- [Hg(SO4)(OH)(H2O)2]- (solvent: water), distorted seesaw, singlet, ligand bound by 1 sulfuryl O; ligand, in any protonation state: sulfate: B3LYP-D4/C-PCM with no outer waters O–H bond length for the most positively charged H 0.969 angstrom, zero-point energy 203.2 kJ/mol, coordination number of mercury 4
- aqueous [Ti(C2O4)2(H2O)3], pentagonal bipyramidal, singlet, ligand bound by 4 carboxyl O; ligand, in any protonation state: oxalate: B3LYP-D4/C-PCM with no outer waters O–H bond length for the most positively charged H 0.973 angstrom, zero-point energy 340.7 kJ/mol, coordination number of titanium 7
- [TeO2(H3SiO4)(OH)3]2- (solvent: water), octahedral, singlet, ligand bound by 1 O, protonated at O ×3; ligand, in any protonation state: silicate: B3LYP-D4/C-PCM with no outer waters O–H bond length for the most positively charged H 0.969 angstrom, zero-point energy 244.3 kJ/mol, coordination number of tellurium 6
- [As(C2H4NO2)2(OH)] (solvent: water), seesaw, singlet, ligand bound by 2 amine N and 1 carboxyl O; ligand, in any protonation state: glycinate: B3LYP-D4/C-PCM with no outer waters O–H bond length for the most positively charged H 1.015 angstrom, zero-point energy 405.9 kJ/mol, coordination number of arsenic 4
- [Cr(C2H8NO)(OH)(H2O)4]³⁺ dissolved in water, octahedral, quartet, ligand bound by 1 alcohol OH, protonated at amine N and coordinated alcohol O; ligand, in any protonation state: ethanolamine: B3LYP-D4/C-PCM with no outer waters O–H bond length for the most positively charged H 0.974 angstrom, zero-point energy 601.4 kJ/mol, coordination number of chromium 6
- Ti(C6H4O2)(OH)(H2O)4⁺ (aq), pentagonal bipyramidal, singlet, ligand bound by 2 phenolic O; ligand, in any protonation state: catecholate: B3LYP-D4/C-PCM with no outer waters O–H bond length for the most positively charged H 0.971 angstrom, zero-point energy 527.1 kJ/mol, coordination number of titanium 7
- RuBr(H2O)5⁺ (aq), octahedral, S = 0: B3LYP-D4/C-PCM with no outer waters O–H bond length for the most positively charged H 0.972 angstrom, zero-point energy 332.7 kJ/mol, coordination number of ruthenium 6
- aqueous [Ba(NO3)(H2O)8]⁺, capped square antiprismatic, singlet, ligand bound by 1 O; ligand, in any protonation state: nitrate: B3LYP-D4/C-PCM with no outer waters O–H bond length for the most positively charged H 0.970 angstrom, zero-point energy 527.0 kJ/mol, coordination number of barium 9
- [Zr(C2H3O2)2(H2O)4]²⁺ complex in water, dodecahedral, singlet, ligand bound by 4 carboxyl O; ligand, in any protonation state: acetate: B3LYP-D4/C-PCM with no outer waters O–H bond length for the most positively charged H 0.972 angstrom, zero-point energy 523.7 kJ/mol, coordination number of zirconium 8
- Zn(C3H4N2)2(OH)(H2O)⁺ (aq), distorted tetrahedral, singlet, ligand bound by 2 ring N, protonated at ring N ×2; ligand, in any protonation state: imidazole: B3LYP-D4/C-PCM with no outer waters O–H bond length for the most positively charged H 0.972 angstrom, zero-point energy 480.5 kJ/mol, coordination number of zinc 4
- [Fe(C3H2O4)2(H2O)2]2- (solvent: water), octahedral, quintet, ligand bound by 4 carboxyl O; ligand, in any protonation state: malonate: B3LYP-D4/C-PCM with no outer waters O–H bond length for the most positively charged H 0.970 angstrom, zero-point energy 407.7 kJ/mol, coordination number of iron 6
- [AsO2(HPO4)(OH)]2- (solvent: water), tetrahedral, singlet, ligand bound by 1 phosphoryl O, protonated at phosphoryl O; ligand, in any protonation state: phosphate: B3LYP-D4/C-PCM with no outer waters O–H bond length for the most positively charged H 0.993 angstrom, zero-point energy 125.2 kJ/mol, coordination number of arsenic 4
- aqueous [Hg(C2O4)(OH)(H2O)]⁻, distorted seesaw, singlet, ligand bound by 2 carboxyl O; ligand, in any protonation state: oxalate: B3LYP-D4/C-PCM with no outer waters O–H bond length for the most positively charged H 0.970 angstrom, zero-point energy 158.2 kJ/mol, coordination number of mercury 4